crystal  system  functional  remark  mean length of the stretching bonds [Å]  Cartesian force constant between the bond's two atoms (along the bond) [eV/Å²]
amorphous SiO2 with a surface OH density of 4.1 nm⁻²  band of the antisymmetric Hf-Cl stretch of Cl bonded to Hf (one mode per cell) at the reacting site after the step O-H* + HfCl4 → O-HfCl3* + HCl, cell area 1.5 nm²  r2SCAN+rVV10  one small patch, and a learned potential made the glass; the product may have lower forms  2.391  9.9